DFT results

1. gas-phase dissociation Rh(C5Me5)(CO)⁺ → Rh(CO)⁺ + C5Me5: ωB97M-V//ωB97X-D3(BJ) (remark: not checked against measurements) energy of dissociation at 0 K 4.52 eV
2. tetragonal (P42/nmc) Hf0.5Zr0.5O2 with Gd on 6.25% of the cation sites and compensating vacancies on 1.56% of the O sites, clamped to the polar phase's (111) plane at -3% biaxial strain, in its own lowest orientation, one quasi-random Hf15Zr15Gd2O63 cell: r2SCAN+rVV10 (remark: the tetragonal cell is distorted, and is tetragonal only on average) Bader charge of Gd (average) 2.22 e, Bader charge of Hf (average) 2.72 e, Bader charge of Zr (average) 2.69 e, Bader charge of O (average) -1.36 e
3. freestanding HfO₂ membrane with (111) faces and 3 cation layers, derived from the monoclinic P21/c polymorph, 49 Å² surface cell, 4 H₂O added to each of the top and bottom faces: HSE06 on r2SCAN+rVV10 geometries (remark: not checked against measurements; sensitive to the arrangement of H; the k-mesh can miss a band edge) energy from the valence band maximum to the vacuum level (average of both surfaces) 7.06 eV, EA (average of both surfaces) 1.02 eV, calculated band gap (counting any surface states) 6.04 eV
4. (2×2)-O_hcp/Ru(0001) at θ_O = 0.25, O atom (bonded to C, and to Ru of the surface; one of 3 alike) of intact adsorbed tricarbonyl(1,3-cyclohexadiene)ruthenium, adsorbate coverage of 0.99 per nm²: PBEsol ΔSCF on r2SCAN+rVV10 geometries (remark: its lab check passed, but had no case like this) O 1s BE (vs. EF, one-point calibration to experiment) 531.23 eV
5. amorphous carbon-doped silicon oxide (SiCOH) with a methyl/Si molar ratio of unity (represented by Si₂₂C₂₂O₃₃H₆₆), one H2 molecule, at the bottleneck in one periodic cell, closest contact 2.02 Å between H of the gas and H of the glass, opening centred 1.32 Å from the nearest atom of the undisturbed structure: transition-state theory on r2SCAN+rVV10 (remark: not checked against measurements; the glass is a bond-switching model; uncertain by an order of magnitude or more; a real film may be far more permeable) cell-specific log10 permeability (mol/(m s Pa), dilute gas, T = 25 °C) -18.3, cell-specific log10 permeability (mol/(m s Pa), dilute gas, T = 200 °C) -16.2, cell-specific log10 permeability (mol/(m s Pa), dilute gas, T = 400 °C) -15.1
6. Pt_5 on clean ZrN(100), non-reacted adsorption configuration: RPBE (remark: the same calculation in r2SCAN+rVV10 missed its lab check; a larger cell may hold a lower, longer shape) energy of the heaped or upright form less the flat-lying form 0.96 eV
7. molybdenum [No. 229], Mo-site Ag at an edge dislocation with b ∥ ⟨100⟩, dislocation with b = ⟨100⟩ lying along ⟨011⟩ in the (011) slip plane, defect–image distance 8.9 Å along the line: r2SCAN on PBEsol geometries (remark: this method missed its lab check in other metals) defect–dislocation interaction energy, with attraction counted as positive 1.37 eV
8. freestanding ZrO₂ membrane with (1̄01) faces and 8 cation layers, derived from the monoclinic P21/c polymorph, 3 substitutional (NH)_O per 35 Å² of each surface: r2SCAN on r2SCAN+rVV10 geometries (remark: not checked against measurements) specific surface energy (mean of both faces, relative to the crystal and free NH3 and H2O at 0 K) 2.85 J m-2, relative energy ΔE with the bulk m-phase (P21/c) and isolated NH₃ and H₂O at 0 K as reference states 787.2 meV per cation, reaction energy ΔE per replacement of O with NH on the pristine film, consuming NH₃ and releasing H₂O (negative if favourable) 1.020 eV
9. InGaZnO₄ in the amorphous phase, O atom (bonded to 2 In and 1 Zn; 3.03 Å from the defect) at interstitial H (charge -1; as H on metal; nearest metals Zn at 1.7 Å, Zn at 1.7 Å, In at 2.6 Å, Ga at 3.3 Å and Zn at 3.3 Å): DFT-r2SCAN (remark: not checked against measurements; a learned potential made the glass; usually not the lowest form at this charge; without the cell's charged background, about 0.2 eV higher per unit of positive charge; with the core hole its sign may differ) initial-state O 1s core-level binding energy shift relative to the O average in the defect-free film -0.56 eV, O 1s binding energy shift in the initial-state approximation, relative to the same atom without the defect -0.01 eV
10. wz-AlN with a cation-site Yb concentration of 4.17%, zero external stress, random alloy modelled by one Al₄₆Yb₂N₄₈ SQS: DFT-r2SCAN static k value perpendicular to the c-axis at fixed strain 8.02, κ33 (static, fixed strain) 9.53
11. amorphous MoO₃ with an OH density of 4.1 nm⁻², as a model of native Mo oxide, reaction [C2H3O2]* + Ru(tmm)(CO)3 → [C2H3O2]Ru(tmm)(CO)2* + CO (Ru(tmm)(CO)3 = tricarbonyl(trimethylenemethane)ruthenium) at a full inhibitor layer of acetic acid (bound by AcOH + OH* → C2H3O2* + H2O; 4.1 per nm²), less one molecule per cell,, 1.46 nm² supercell: rev-vdW-DF2//r2SCAN+rVV10 (remark: not checked against measurements; a structure isn't fully relaxed; one patch of a glass that a learned potential made; the reference layer relaxed to a lower form) ΔEr for forming the adsorbed products from the non-interacting reactants 0.84 eV, ΔE_rxn (separated reactants → separated products) 1.01 eV
12. layer of H adatoms on Si-terminated RhSi (011) (MnP-type, axes b < a < c), surface cell area 1.58 nm²: optB88-vdW//rev-vdW-DF2 (remark: not checked against measurements; at best metastable in rev-vdW-DF2) E_f per adsorbate at 20.2 nm⁻² (average, referenced to H₂(g)) -0.05 eV